First-principles data

| Compound | System | Functional | Remark | Total in-plane IR intensity per cell (both components added) [km/mol] |
|---|---|---|---|---|
| α-cristobalite SiO2(101) surface with 4.9 single silanol groups per nm² | band of the bend of OH bonded to Si (mixed with the Si-O stretch of OH bonded to Si; one mode per cell) at the reacting site before the step O-Hf(OMe)3* → O-HfH(OMe)2* + H2C=O (earlier: Hf(OMe)4 monomer binds at O-H and loses OMe as MeOH), 1.6 nm² per periodic cell | GGA-PBEsol | not checked against measurements; rough, from few k-points | 170 |